DFT results

Q: What does LAK on r²SCAN geometries give for an O atom (bonded to 2 In and 2 Zn at 1.90 to 2.23 Å) in a-InGaZnO4 model prepared by cooling at 270 K/ps (defect-free, quenched sample 7) (remark: such values missed their lab check; a learned potential made the glass)?
A: The ¹⁷O NMR quadrupolar coupling parameter C_Q is 2.45 MHz.